{"compound": "La3Ga5O12", "space_group": "Ia-3d", "method": "r2SCAN+SOC", "valence-band spin splitting Δv [meV]": 0.00, "valence-band spin-splitting strength αv [eV Å]": 0.00, "conduction band spin-splitting energy [meV]": 0.00, "conduction band spin splitting parameter αc [eV Å]": 0.00}
{"compound": "CsK3Au2H6", "space_group": "P-3m1", "method": "r2SCAN+SOC", "valence-band spin splitting Δv [meV]": 0.00, "valence-band spin-splitting strength αv [eV Å]": 0.00, "conduction band spin-splitting energy [meV]": 0.00, "conduction band spin splitting parameter αc [eV Å]": 0.00}
{"compound": "CsNa2Cl3", "space_group": "Immm", "method": "r2SCAN+SOC", "valence-band spin splitting Δv [meV]": 0.00, "valence-band spin-splitting strength αv [eV Å]": 0.00, "conduction band spin-splitting energy [meV]": 0.00, "conduction band spin splitting parameter αc [eV Å]": 0.00}
{"compound": "Na4GeO3", "space_group": "Cc", "method": "r2SCAN+SOC", "valence-band spin splitting Δv [meV]": 0.00, "conduction band spin-splitting energy [meV]": 0.00}
{"compound": "RbTl(HF2)2", "space_group": "I422", "method": "r2SCAN+SOC", "valence-band spin splitting Δv [meV]": 0.00, "conduction band spin-splitting energy [meV]": 35, "conduction band spin splitting parameter αc [eV Å]": 0.28}
{"compound": "C10H10O3", "space_group": "P-1", "method": "r2SCAN+SOC", "valence-band spin splitting Δv [meV]": 0.00, "valence-band spin-splitting strength αv [eV Å]": 0.00, "conduction band spin-splitting energy [meV]": 0.00, "conduction band spin splitting parameter αc [eV Å]": 0.00}
{"compound": "Cs2LiRhBr6", "space_group": "P-3m1", "method": "r2SCAN+SOC", "valence-band spin splitting Δv [meV]": 0.00, "valence-band spin-splitting strength αv [eV Å]": 0.00, "conduction band spin-splitting energy [meV]": 0.00, "conduction band spin splitting parameter αc [eV Å]": 0.00}
{"compound": "C11H11F3O4", "space_group": "C2", "method": "r2SCAN+SOC", "valence-band spin splitting Δv [meV]": 0.00, "conduction band spin-splitting energy [meV]": 0.00}
{"compound": "Cs3SiF7", "space_group": "P4/mbm", "method": "r2SCAN+SOC", "valence-band spin splitting Δv [meV]": 0.00, "valence-band spin-splitting strength αv [eV Å]": 0.00, "conduction band spin-splitting energy [meV]": 0.00, "conduction band spin splitting parameter αc [eV Å]": 0.00}
{"compound": "ZnTeF6", "space_group": "R-3", "method": "r2SCAN+SOC", "valence-band spin splitting Δv [meV]": 0.00, "valence-band spin-splitting strength αv [eV Å]": 0.00, "conduction band spin-splitting energy [meV]": 0.00, "conduction band spin splitting parameter αc [eV Å]": 0.00}
{"compound": "Sr2YVO6", "space_group": "C2/m", "method": "r2SCAN+SOC", "valence-band spin splitting Δv [meV]": 0.00, "valence-band spin-splitting strength αv [eV Å]": 0.00, "conduction band spin-splitting energy [meV]": 0.00, "conduction band spin splitting parameter αc [eV Å]": 0.00}
{"compound": "C16H11N2OP", "space_group": "P-1", "method": "r2SCAN+SOC", "valence-band spin splitting Δv [meV]": 0.00, "valence-band spin-splitting strength αv [eV Å]": 0.00, "conduction band spin-splitting energy [meV]": 0.00, "conduction band spin splitting parameter αc [eV Å]": 0.00}
{"compound": "C6O2F4", "space_group": "P2_1/c", "method": "r2SCAN+SOC", "valence-band spin splitting Δv [meV]": 0.00, "valence-band spin-splitting strength αv [eV Å]": 0.00, "conduction band spin-splitting energy [meV]": 0.00, "conduction band spin splitting parameter αc [eV Å]": 0.00}
{"compound": "CuPO4", "space_group": "I-4", "method": "r2SCAN+SOC", "valence-band spin splitting Δv [meV]": 0.00, "conduction band spin-splitting energy [meV]": 0.00}
{"compound": "RbYCdCl6", "space_group": "P-31c", "method": "r2SCAN+SOC", "valence-band spin splitting Δv [meV]": 0.00, "valence-band spin-splitting strength αv [eV Å]": 0.00, "conduction band spin-splitting energy [meV]": 0.00, "conduction band spin splitting parameter αc [eV Å]": 0.00}
{"compound": "C14H18Cl3NO2S", "space_group": "P21", "method": "r2SCAN+SOC", "valence-band spin splitting Δv [meV]": 0.00, "conduction band spin-splitting energy [meV]": 1}
{"compound": "K3CdCl5", "space_group": "I4/mcm", "method": "r2SCAN+SOC", "valence-band spin splitting Δv [meV]": 0.00, "valence-band spin-splitting strength αv [eV Å]": 0.00, "conduction band spin-splitting energy [meV]": 0.00, "conduction band spin splitting parameter αc [eV Å]": 0.00}
{"compound": "BaScO(AsO4)", "space_group": "C2/c", "method": "r2SCAN+SOC", "valence-band spin splitting Δv [meV]": 0.00, "valence-band spin-splitting strength αv [eV Å]": 0.00, "conduction band spin-splitting energy [meV]": 0.00, "conduction band spin splitting parameter αc [eV Å]": 0.00}
{"compound": "Rb4Ag2BiAs", "space_group": "Amm2", "method": "r2SCAN+SOC", "valence-band spin splitting Δv [meV]": 130, "valence-band spin-splitting strength αv [eV Å]": 0.81, "conduction band spin-splitting energy [meV]": 8, "conduction band spin splitting parameter αc [eV Å]": 0.35}
{"compound": "Ca3WO5Cl2", "space_group": "Pnma", "method": "r2SCAN+SOC", "valence-band spin splitting Δv [meV]": 0.00, "valence-band spin-splitting strength αv [eV Å]": 0.00, "conduction band spin-splitting energy [meV]": 0.00, "conduction band spin splitting parameter αc [eV Å]": 0.00}
{"compound": "RbBa2LaTe4", "space_group": "P2/m", "method": "r2SCAN+SOC", "valence-band spin splitting Δv [meV]": 0.00, "valence-band spin-splitting strength αv [eV Å]": 0.00, "conduction band spin-splitting energy [meV]": 0.00, "conduction band spin splitting parameter αc [eV Å]": 0.00}
{"compound": "RaZnH4", "space_group": "Pnma", "method": "r2SCAN+SOC", "valence-band spin splitting Δv [meV]": 0.00, "valence-band spin-splitting strength αv [eV Å]": 0.00, "conduction band spin-splitting energy [meV]": 0.00, "conduction band spin splitting parameter αc [eV Å]": 0.00}
{"compound": "LiTl2InF6", "space_group": "Fm-3m", "method": "r2SCAN+SOC", "valence-band spin splitting Δv [meV]": 0.00, "valence-band spin-splitting strength αv [eV Å]": 0.00, "conduction band spin-splitting energy [meV]": 0.00, "conduction band spin splitting parameter αc [eV Å]": 0.00}
{"compound": "TlBiF6", "space_group": "P-31c", "method": "r2SCAN+SOC", "valence-band spin splitting Δv [meV]": 0.00, "valence-band spin-splitting strength αv [eV Å]": 0.00, "conduction band spin-splitting energy [meV]": 0.00, "conduction band spin splitting parameter αc [eV Å]": 0.00}